Simulation summary

When In₄PSb₃ (P3m1, trigonal) is calculated with PET-OMat-S (machine-learned potential), the enthalpy of formation is -0.10 eV atom⁻¹.
We ran PBE on Al₃PAs₂ (Cc, monoclinic) (remark: doubtful: it includes the strain energy of another functional's geometry) and found that its enthalpy of formation is -0.53 eV atom⁻¹.
When Sr2HfSnO6 (Fm-3m) is calculated with r2SCAN, the enthalpy of formation is -3.05 eV atom⁻¹.
We ran r2SCAN on AgCu₂Sn (F-43m, cubic) and found that its enthalpy of formation is 0.16 eV atom⁻¹.
When Pb₂ScVO₆ (P4/mmm, tetragonal) is calculated with PBEsol, the enthalpy of formation is -2.11 eV atom⁻¹.
When HfTiNb₂Si₈ (Imm2, orthorhombic) is calculated with r2SCAN (remark: doubtful: it includes the strain energy of another functional's geometry), the enthalpy of formation is -0.46 eV atom⁻¹.
We ran PBE on NbIrCoNi (Pmmm) and found that its enthalpy of formation is -0.36 eV atom⁻¹.
We ran MACE-MPA-0+D3(BJ) (machine-learned potential) on Mg₅Zn₃S₈ (R3m, rhombohedral) and found that its enthalpy of formation is -1.23 eV atom⁻¹.